First-principles data

the ZrTiSi2 (010) surface in Pmc21 (10.3 Å slab) was studied in DFT-PBEsol, where its density of states within about 0.2 eV of the Fermi level equals 0.718 states/eV per atom.

the Zr2BC (10-10) surface in R-3m (3.9 Å slab) was studied in WC, where its density of states within about 0.2 eV of the Fermi level equals 0.368 states/eV per atom.

Co2HfSi2 in I4/mmm was studied in DFT-PBE, where its density of states within about 0.2 eV of the Fermi level equals 0.529 states/eV per atom.

the B1 chromium(III) nitride (110) surface (4.3 Å slab) was studied in DFT-PBE (remark: not the ground state), where its density of states within about 0.2 eV of the Fermi level equals 0.772 states/eV per atom, its spin polarisation near the Fermi level equals 52.75 % and its largest spin moment on one atom equals 2.024 μB.

the V2CN (110) surface in P4/mmm (10.3 Å slab) was studied in DFT-PBE, where its density of states within about 0.2 eV of the Fermi level equals 0.712 states/eV per atom.

α-zirconium monosilicide was studied in RPBE, where its density of states within about 0.2 eV of the Fermi level equals 0.255 states/eV per atom.

Within optB88-vdW, a 2D sheet of 1T-tantalum disulphide (layer count 4) is found to have a density of states within about 0.2 eV of the Fermi level of 0.523 states/eV per atom.

Within DFT (r2SCAN), the (010) surface of TiPtNiAl3 in Amm2 (7.8 Å film) is found to have a density of states within about 0.2 eV of the Fermi level of 0.565 states/eV per atom.